First-principles data

According to r²SCAN, LiAlW2N4 (P-3m1, #164) has a formation energy of -0.91 eV/atom.
At the r²SCAN level, Al2SiO5 (C2/m, #12) shows a formation energy of -3.00 eV/atom. In the lab, Al2SiO5 (sillimanite, Pnma) shows a formation enthalpy of -2587.8 kJ/mol (298 K, adjusted within uncertainties for consistency among polymorphs, calorimetry and phase equilibria).
At the r²SCAN level, InMo2N3 (P-6m2, #187) shows a formation energy of -0.46 eV/atom.
At the r²SCAN level, Hf2Mn2Fe2Si5 (Ibam, #72) shows a formation energy of -0.49 eV/atom.
At the PBEsol level, LaFe2Ge2 (I4/mmm, #139) shows a formation energy of -0.49 eV/atom.
At the r²SCAN level, Sr2Pb2MnFeTaWO12 (Cc, #9) shows a formation energy of -2.38 eV/atom.
At the r²SCAN level, ZrTiMnFe3 (R3m, #160) shows a formation energy of -0.20 eV/atom.
At the r2SCAN+rVV10 level, Bi2Sn2O5 (P21, #4) shows a formation energy of -1.50 eV/atom.
According to r²SCAN, Mg3IrO6 (P-31c, #163) has a formation energy of -1.99 eV/atom.
At the r2SCAN+U level, Sr2LuMn2FeO9 (P21/c) shows a formation energy of -2.62 eV/atom.
At the r2SCANh level, GaAlTe2 (I-42d) shows a formation energy of -0.31 eV/atom.
At the r²SCAN level, AlB4O7F (Pmmn) shows a formation energy of -2.66 eV/atom.